Within GGA-PBEsol, Al incorporated on the C sublattice (AlC) in 4H-SiC in #186 (4H, C(h) site, charge state +1, 2 unpaired electrons) (remark: its small supercell probably lowers the symmetry; from a small supercell, whose images affect the defect strongly; sensitive to a small gap between the defect's levels) is found to have an on-site force constant of Al along the softest direction of 13.8 eV/Å², an intermediate principal value of the onsite force-constant tensor Φ_ii of the aluminum atom of 14.2 eV/Å² and an on-site force constant of Al along the stiffest direction of 20.3 eV/Å².

Al incorporated on the In sublattice (AlIn) in cubic InP in #216 (uncharged) was studied in r²SCAN, where its isotropic on-site force constant of Al equals 9.6 eV/Å².

Al incorporated on the In sublattice (AlIn) in bixbyite In2O3 (In(S6) site, q = 0) was studied in r²SCAN, where its on-site force constant of Al along the softest direction equals 10.7 eV/Å², its intermediate principal value of the onsite force-constant tensor Φ_ii of the aluminum atom equals 13.5 eV/Å² and its on-site force constant of Al along the stiffest direction equals 13.5 eV/Å².

Within HSE, Al in an interstitial position (Al_i) in cubic diamond (C) (q = +2, spin S = 1/2) (remark: from a small supercell, whose images affect the defect strongly) is found to have an on-site force constant of Al along the softest direction of 37.2 eV/Å², an intermediate principal value of the onsite force-constant tensor Φ_ii of the aluminum atom of 47.3 eV/Å² and an on-site force constant of Al along the stiffest direction of 72.1 eV/Å².

Interstitial Al in zinc-blende GeSi in F-43m (ordered model, charge +1) was studied in HSE (remark: from a small supercell, whose images affect the defect strongly), where its isotropic on-site force constant of Al equals 7.4 eV/Å².

Al incorporated on the Zn sublattice (AlZn) in ZnInGaO4 in #160 (ordered structure, +1 charge state) was studied in GGA-PBEsol (remark: its small supercell probably lowers the symmetry), where its on-site force constant of Al along the softest direction equals 16.7 eV/Å², its intermediate principal value of the onsite force-constant tensor Φ_ii of the aluminum atom equals 22.4 eV/Å² and its on-site force constant of Al along the stiffest direction equals 22.4 eV/Å².

Al in an interstitial position (Al_i) in zinc-blende GaAs (in the q = +1 charge state) was studied in HSE, where its on-site force constant of Al along the softest direction equals 7.6 eV/Å², its intermediate principal value of the onsite force-constant tensor Φ_ii of the aluminum atom equals 7.6 eV/Å² and its on-site force constant of Al along the stiffest direction equals 12.6 eV/Å².

Within r²SCAN, B3 AlP is found to have an isotropic on-site force constant of Al of 11.3 eV/Å².

Al incorporated on the Zr sublattice (AlZr) in monoclinic ZrO2 (in the q = -1 charge state) was studied in GGA-PBEsol, where its on-site force constant of Al along the softest direction equals 9.1 eV/Å², its intermediate principal value of the onsite force-constant tensor Φ_ii of the aluminum atom equals 10.6 eV/Å² and its on-site force constant of Al along the stiffest direction equals 15.2 eV/Å².

Al incorporated on the Ge sublattice (AlGe) in rutile GeO2 (in the q = -1 charge state) was studied in HSE, where its on-site force constant of Al along the softest direction equals 14.9 eV/Å², its intermediate principal value of the onsite force-constant tensor Φ_ii of the aluminum atom equals 17.9 eV/Å² and its on-site force constant of Al along the stiffest direction equals 27.0 eV/Å².